Calculated properties

Calculations on cubic ordered Mg0.5Zn0.5Y2O4 (F-43m) with DD-r²SCANH yield a calculated band gap E_g of 6.1 eV.